Calculated properties

According to r2SCAN, Rb2InBiI6 (space group Fm-3m) has a volume per atom of 49.3 Å^3/atom.
According to rVV10, C10H4F2O2Se (space group Pnma) has a volume per atom of 11.4 Å^3/atom.